First-principles data

## reaction MoCp(CO)2(NO)(g) + 4/3 O3(g) → Mo(s) + 7 CO(g) + 5/2 H2(g) + 1/2 N2(g)
r2SCAN+rVV10//rev-vdW-DF2 results
remark: this method missed its lab check, putting depositions too far uphill
reaction energy from total electronic energies: -3.29 eV
reaction free energy at 200 °C with each gas at 1 bar: -9.45 eV
reaction free energy at 300 °C with each gas at 1 bar: -10.56 eV
reaction free energy at 400 °C with each gas at 1 bar: -11.67 eV